Within DFT (r2SCAN), Bi₂Cu₂HfO₄Se₂ [I4/mmm] is found to have a theoretical least direct gap of 0.98 eV and a theoretical band gap with spin-orbit coupling of 0.39 eV.
Within r2SCAN+U, F₆FrNiV [Imma] is found to have a theoretical least direct gap of 1.94 eV and a theoretical band gap with spin-orbit coupling of 1.91 eV.